{"compound": "Zn₂SnSiAs₄", "space_group": "I4̄, No. 82", "system": "(110) slab, outermost layer ZnSnAs₂, subsurface As, from the bulk band edges", "method": "DFT (r2SCAN)", "ionization potential (IP) [eV]": 5.09}
{"compound": "Pr(HF)(BF4)2F", "space_group": "P21/m", "system": "(001) surface, ending in 2 F (out of HF3) over B, F, F, HF (out of HF3) and F, from the bulk band edges", "method": "DFT (r2SCAN)", "remark": "4f levels left out", "ionization potential (IP) [eV]": 12.24}
{"compound": "LiBeAs", "space_group": "P4/nmm, No. 129", "system": "(001) slab, outermost layer Li, subsurface As, from the bulk band edges", "method": "hybrid DFT (HSE06)", "ionization potential (IP) [eV]": 3.39}
{"compound": "Ca₂VO₃", "space_group": "P3̄m1, No. 164", "system": "(101̄2) slab, outermost layer Ca₂VO₃, subsurface Ca₂VO₃, from the bulk band edges", "method": "r²SCAN+U", "ionization potential (IP) [eV]": 2.03}
{"compound": "Dy₄B₄O₁₁F₂", "space_group": "C2/c, No. 15", "system": "(100) slab, outermost layer O, subsurface B₂O, from the bulk band edges", "method": "DFT (r2SCAN)", "remark": "4f levels left out", "ionization potential (IP) [eV]": 7.57}
{"compound": "Sr3Ga2O6", "space_group": "I4/mmm", "system": "(101) surface, ending in GaO over O, from the bulk band edges", "method": "DFT (r2SCAN)", "ionization potential (IP) [eV]": 4.75}
{"compound": "CrThS3", "space_group": "Pnma", "system": "(100) surface, ending in 2 S over Th and S, from the bulk band edges", "method": "hybrid DFT (HSE06)", "ionization potential (IP) [eV]": 5.73}
{"compound": "K₂NdP₂S₇", "space_group": "P2₁/c, No. 14", "system": "(103̄) slab, outermost layer KS (out of K₄S₈), subsurface half a plane of S, PS, Nd, P, half a plane of S, K₃S₇ (out of K₄S₈) and 2 S, from the bulk band edges", "method": "hybrid DFT (HSE06)", "remark": "4f levels left out", "ionization potential (IP) [eV]": 5.92}
{"compound": "ordered Cd₀.₅Zn₀.₅Te", "space_group": "P4̄m2, No. 115", "system": "(001) slab, outermost layer half a plane of Zn, subsurface Te, from the bulk band edges", "method": "r²SCAN+rVV10", "ionization potential (IP) [eV]": 5.25}
{"compound": "Na2Cr2O7", "space_group": "P-1", "system": "(001) surface, ending in Na over Na and 3 O, from the bulk band edges", "method": "DFT (r2SCAN)", "ionization potential (IP) [eV]": 6.98}
{"compound": "SrLaO₂(O₂)", "space_group": "Cm, No. 8", "system": "(110) slab, outermost layer La, subsurface O, from the bulk band edges", "method": "DFT (r2SCAN)", "ionization potential (IP) [eV]": 2.64}
{"compound": "NaCaMn2(HPO4)2(PO4)", "space_group": "C2/c", "system": "(110) surface, ending in O over NaMnO, from the bulk band edges", "method": "hybrid DFT (HSE06)", "ionization potential (IP) [eV]": 5.85}